According to SevenNet-l3i5 (machine-learned potential), rhombohedral LiBiHf2O6 (space group R3, #146) has an atomic volume of 13.2 Å³/atom.